| Formula | Symmetry | System | Functional | ⁶⁹Ga quadrupole coupling constant [MHz] | Integrated spin magnetization in the atom's Voronoi volume [electrons] |
|---|---|---|---|---|---|
| wurtzite gallium(III) nitride | P6_3mc, hexagonal | Ru substitutional on Ga (RuGa), charge +2, spin 1/2, about Cs symmetry, nucleus: Ga with 4 N at 1.93 to 2.03 Å, 3.26 Å from the atom with the most spin | PBEsol on HSE06 geometries | 27.8 | 0.010 |
| beta-Ga2O3 | C2/m | F on O's site next to Mg on Ga's site, charge +1, spin 1/2, on the O site with 3 Ga at a mean 1.91 Å and the Ga site with 6 O at a mean 2.00 Å, about C1 symmetry, nucleus: Ga with 6 O at 1.93 to 2.11 Å, 2.11 Å from the atom with the most spin | r2SCAN on HSE06 geometries | 17.6 | -0.006 |